[r2SCAN meta-GGA] 4H-SiC (P63mc) with Te on 6.25% of the Si sites (3.0×10²¹ cm⁻³), periodic array of neutral dopants, site beside 4 C (quasi-cubic), at the undoped r2SCAN lattice, site symmetry m, no spin-orbit coupling (remark: not checked against measurements; its carriers are neither clearly free nor bound): computed mean energy of the Te p level in the gap (above the valence band edge) = 2.65 eV, computed bottom of the Te p level in the gap (above the valence band edge) = 1.45 eV, computed top of the Te p level in the gap (above the valence band edge) = 3.89 eV, occupied fraction of the Te p-like level inside the energy gap = 56 %, share on Te of the Te p level in the gap = 35 %
[LAK on r2SCAN geometries] 4H-SiC (space group P6₃mc) with 0.781% of the Si atoms replaced by Te (3.8×10²⁰ cm⁻³), charge-neutral periodic doping, hexagonal site bonded to 4 carbon atoms, cell fixed to the undoped r2SCAN lattice, dopant site symmetry 3m, no spin-orbit interaction (remark: not checked against measurements; another form is close in energy, and other methods may prefer it): computed mean energy of the Te p level in the gap (above the valence band edge) = 2.02 eV, computed bottom of the Te p level in the gap (above the valence band edge) = 1.80 eV, computed top of the Te p level in the gap (above the valence band edge) = 2.13 eV, occupied fraction of the Te p-like level inside the energy gap = 100 %, share on Te of the Te p level in the gap = 34 %
[HSE06 on r2SCAN geometries] 4H polytype of SiC (P6₃mc) with tellurium substituted for 2.78% of its silicon atoms (1.3×10²¹ dopants per cm³), ordered array of neutral impurities on quasi-cubic (k) sites, 4 nearest-neighbor C, pure host's r2SCAN lattice, local symmetry C1h, spin-orbit coupling neglected (remark: not checked against measurements; another form is close in energy, and other methods may prefer it): computed mean energy of the Te p level in the gap (above the valence band edge) = 2.07 eV, computed bottom of the Te p level in the gap (above the valence band edge) = 1.92 eV, computed top of the Te p level in the gap (above the valence band edge) = 2.21 eV, occupied fraction of the Te p-like level inside the energy gap = 100 %, share on Te of the Te p level in the gap = 33 %
[r2SCAN meta-GGA] 4H-SiC (P63mc) with Te on 2.08% of the Si sites (1.0×10²¹ cm⁻³), periodic array of neutral dopants, site beside 4 C (hexagonal), at the undoped r2SCAN lattice, site symmetry 3m, no spin-orbit coupling (remark: not checked against measurements; another form is close in energy, and other methods may prefer it): computed mean energy of the Te p level in the gap (above the valence band edge) = 1.85 eV, computed bottom of the Te p level in the gap (above the valence band edge) = 1.56 eV, computed top of the Te p level in the gap (above the valence band edge) = 1.93 eV, occupied fraction of the Te p-like level inside the energy gap = 100 %, share on Te of the Te p level in the gap = 32 %